Computed values

the reaction Rh(acac)(CO)2* → Rh(CO)2* + acac* on Rh(211) precovered with 5.6 Al per nm² (1.78 nm² cell, acac: acetylacetonate) was studied in rev-vdW-DF2 (remark: this method missed its lab check on clean surfaces' barriers; the barrier may be too high, as the path starts above the reactants' lowest state; the clean surface's value is doubtful; further bonds break past the saddle), where its ETS(covered) − ETS(clean), both relative to the gas phase equals 0.03 eV. Within rev-vdW-DF2, the reaction Ru(Me-amd)2(CO)2* → Ru(Me-amd)(CO)2* + Me-amd* on Ru(0001) precovered with 7.5 O per nm² (1.59 nm² cell, Me-amd: N,N'-dimethylacetamidinate) (remark: this method missed its lab check on clean surfaces' barriers; the barrier may be far too high, as the path may not begin at the reactant's lowest pose; the clean surface was searched harder than the layer; it binds differently on the clean surface) is found to have an ETS(covered) − ETS(clean), both relative to the gas phase of 2.62 eV.